[r2SCAN+rVV10] amorphous HfO2 surface bearing 6.7 OH groups per nm², reaction [C6H6N]* + Hf(OtBu)4 → OtBu* + [C6H6N]Hf(OtBu)3 (Hf(OtBu)4 = tetrakis(tert-butoxo)hafnium) at a full inhibitor layer of aniline (bound by aniline + OH* → C6H6N* + H2O; 4.2 per nm²), less one molecule per cell,, 1.19 nm² periodic slab model (remark: not checked against measurements; an unconfirmed saddle; crowded by its periodic images; one patch of a glass that a learned potential made): transition-state energy relative to the adsorbed state = 1.82 eV
[r²SCAN] wurtzite gallium(III) nitride (P63mc, No. 186), gallium–nitrogen divacancy (Vac_Ga–Vac_N), total magnetization (μB): 1 for q = -1, 0 for q = -2 (remark: such values missed their lab check): lattice relaxation energy in charge state -1, starting from the relaxed structure of charge state -2 = 0.34 eV, dimensionless Huang–Rhys coupling constant S for the defect relaxing in charge state -1 from its charge -2 geometry = 7.8, effective phonon frequency ħΩ for charge state -1 in the -1/-2 configuration coordinate diagram = 32 meV, lattice relaxation energy in charge state -2, starting from the relaxed structure of charge state -1 = 0.50 eV, dimensionless Huang–Rhys coupling constant S for the defect relaxing in charge state -2 from its charge -1 geometry = 11, effective phonon frequency ħΩ for charge state -2 in the -1/-2 configuration coordinate diagram = 38 meV
[LC-ωPBE-D3(BJ)/SMD//B3LYP-D4] aqueous transformation of the reactants H2O and Ga(OH)2(OGaF2(H2O))(H2O) into the products GaF2(OH)(H2O) and Ga(OH)3(H2O), solutes in molecular (undissociated) form, 1 M in pure water, implicit solvation only (remark: checked against only a few measurements): free-energy change ΔG from reactants to products at 25 °C = 39.4 kJ mol⁻¹
[HSE06+rVV10 on r2SCAN+rVV10 geometries] single Zn atom on freestanding monolayer 1H-MoSe2 with a V_Mo defect (remark: the same calculation in r2SCAN+rVV10 missed its lab check): depth of the deepest binding site below the free-atom energy (positive if bound) = 3.50 eV, transition-state energy relative to the isolated atom, for passage through the sheet = -3.50 eV, lowest-energy-site energy with respect to an adatom on the pristine monolayer = -3.27 eV, transition-state energy for passing through the sheet, relative to an adatom on the pristine sheet = -3.27 eV
[r²SCAN] amorphous In-Ga oxide (In:Ga = 1:2), O atom (bonded to 2 In and 2 Ga at 1.90 to 2.23 Å), defect-free, quenched sample 1 (remark: such values missed their lab check; a learned potential made the glass): ¹⁷O quadrupole coupling constant (C_Q) = -2.90 MHz, EFG asymmetry parameter η = 0.79
[r2SCAN+rVV10] tetragonal (P42/nmc) HfO2 with Yb on 18.8% of the cation sites and compensating vacancies on 4.69% of the O sites, stress-free, one quasi-random Hf26Yb6O61 cell (remark: this method missed its lab check; the tetragonal cell is distorted, and is tetragonal only on average; nearer to cubic than to tetragonal): average clamped static dielectric constant = 26.8, minimum principal value of the static relative permittivity tensor at fixed strain = 23.4, intermediate principal static dielectric constant (strain-clamped) = 26.7, ε_max^S (static, largest principal value) = 30.3
[HSE06] monoclinic zirconium dioxide (P21/c, No. 14), zirconium self-interstitial (Zr_i), charge -1, spin 1/2, about C1 symmetry, nucleus: Zr with 7 O at 2.10 to 2.36 Å and 1 Zr at 2.63 Å, 5.11 Å from the atom with the most spin (remark: hardly checked against measurements for such a metal; the orbital term is left out, and may be large; the isotropic part lacks core polarization): Zr-91 spin-dipolar hyperfine constant A_dip (A∥ = A_iso + 2A_dip) = -6.37 MHz
[transition-state theory on optB88-vdW//r2SCAN+rVV10] bare Ru(0001), reaction HfCp(OMe)3 → Hf(C5H5)(OMe)2* + OMe* (HfCp(OMe)3 = (cyclopentadienyl)trimethoxohafnium) at a full inhibitor layer of acetic acid (bound by AcOH → C2H3O2* + ½ H2; 7.6 per nm²), 1.57 nm² cell, gas at 10 Pa (remark: not checked against measurements; from a constrained structure, not a true saddle; the final products' energy is unknown; the inhibitors move aside, over an unknown barrier; with estimated vibrations): log10 of the site-normalized net reaction rate in s⁻¹ at 150 °C, with competing channels neglected = -49.7, log10 of the site-normalized net reaction rate in s⁻¹ at 250 °C, with competing channels neglected = -41.3, log10 of the site-normalized net reaction rate in s⁻¹ at 350 °C, with competing channels neglected = -35.5